First-principles data

When the (110) surface of CsBS2 [Immm] is calculated with DFT (r2SCAN), the valence band maximum below the vacuum level is 5.06 eV.
When D-type erbium disilicate(010) surface is calculated with DFT (r2SCAN) (remark: 4f levels left out), the valence band maximum below the vacuum level is 6.88 eV.
We ran DFT (r2SCAN) on a (001)-oriented surface of WO3 (tungsten trioxide) [#14] and found that its valence band maximum below the vacuum level is 8.11 eV.
When SrY2Te4(111) surface [#10] is calculated with r2SCAN+rVV10, the valence band maximum below the vacuum level is 5.15 eV.
When a (110)-oriented surface of Cs2ZrO3 (cesium zirconate) [#63] is calculated with DFT (r2SCAN), the valence band maximum below the vacuum level is 3.27 eV.
We ran DFT (r2SCAN) on a (10-1)-oriented surface of Ba(O2)2 (barium superoxide) [#2] and found that its valence band maximum below the vacuum level is 4.40 eV.
We ran r2SCAN+rVV10 on the (001) surface of Ba4Bi2O [I4/mmm] and found that its valence band maximum below the vacuum level is 3.07 eV.
We ran DFT (r2SCAN) on the (100) surface of Pb2As2O5 [P21/c] and found that its valence band maximum below the vacuum level is 5.75 eV.
When BaRu2O6(10-11) surface [#162] is calculated with DFT (r2SCAN), the valence band maximum below the vacuum level is 5.38 eV.
We ran DFT (r2SCAN) on Ba2Nd2Fe4O11(110) surface [#65] (remark: 4f levels left out) and found that its valence band maximum below the vacuum level is 3.47 eV.
We ran r2SCAN+rVV10 on Mg3SeS2(01-12) surface [#164] and found that its valence band maximum below the vacuum level is 5.21 eV.
We ran r2SCAN+rVV10 on CuTeSeCl(001) surface [#14] and found that its valence band maximum below the vacuum level is 5.42 eV.
When ordered Mg0.5Hg0.5Se0.5S0.5(11-20) surface [#160] is calculated with r2SCAN+rVV10, the valence band maximum below the vacuum level is 5.72 eV.
We ran DFT (r2SCAN) on a (20-1)-oriented surface of CaV2O6 (calcium metavanadate) [#12] and found that its valence band maximum below the vacuum level is 8.54 eV.
When a (01-12)-oriented surface of Y2(CN2)3 (yttrium carbodiimide) [#167] is calculated with DFT (r2SCAN), the valence band maximum below the vacuum level is 6.18 eV.
When CdGe2O5(110) surface [#2] is calculated with DFT (r2SCAN), the valence band maximum below the vacuum level is 7.27 eV.
When HfGeSe3(001) surface [#62] is calculated with r2SCAN+rVV10, the valence band maximum below the vacuum level is 5.43 eV.
We ran DFT (r2SCAN) on Cd4BeTe5(11-20) surface [#160] and found that its valence band maximum below the vacuum level is 5.54 eV.
When CsGdMo2O8(010) surface [#49] is calculated with DFT (r2SCAN), the valence band maximum below the vacuum level is 5.27 eV.
We ran DFT (r2SCAN) on BaTiN2(001) surface [#129] and found that its valence band maximum below the vacuum level is 1.78 eV.
When Cs3TeF(110) surface [#221] is calculated with r2SCAN+rVV10, the valence band maximum below the vacuum level is 2.34 eV.
We ran DFT (r2SCAN) on the (100) surface of Cs2NaInF6 [Fm-3m] and found that its valence band maximum below the vacuum level is 6.89 eV.
When Ag2HgSnTe4(001) surface [#121] is calculated with r2SCAN+rVV10, the valence band maximum below the vacuum level is 5.14 eV.
We ran DFT (r2SCAN) on monoclinic zinc diarsenide(100) surface and found that its valence band maximum below the vacuum level is 4.56 eV.
When AgCd2InSe4(102) surface [#121] is calculated with r2SCAN+rVV10, the valence band maximum below the vacuum level is 5.79 eV.
We ran DFT (r2SCAN) on CsSb2F7(11-1) surface [#15] and found that its valence band maximum below the vacuum level is 7.12 eV.
When DyPaO4(112) surface [#141] is calculated with DFT (r2SCAN) (remark: 4f levels left out), the valence band maximum below the vacuum level is 6.60 eV.
When Ba24MnZr5O36(11-20) surface [#147] is calculated with DFT (r2SCAN), the valence band maximum below the vacuum level is 3.33 eV.
When a (112)-oriented surface of YS2 (yttrium disulfide) [#14] is calculated with DFT (r2SCAN), the valence band maximum below the vacuum level is 4.91 eV.
When Zn2AlO2N(100) surface [#36] is calculated with DFT (r2SCAN), the valence band maximum below the vacuum level is 5.78 eV.
We ran r2SCAN+rVV10 on the (20-1) surface of Sb2AsSe2 [C2/m] and found that its valence band maximum below the vacuum level is 4.42 eV.
We ran r2SCAN+rVV10 on Tl2ThTe3(001) surface [#11] and found that its valence band maximum below the vacuum level is 4.61 eV.